First-principles data

Ti occupying an Al site at the coincidence-site-lattice Σ9 (221)[1-10] symmetric tilt boundary in CsCl-type NiAl, solute at the Al site with the most free volume, 1 atom per 0.74 nm²
functional: r²SCAN
remark: not checked against measurements
energy of the segregated solute minus that of the solute on a substitutional site in bulk NiAl: -0.08 eV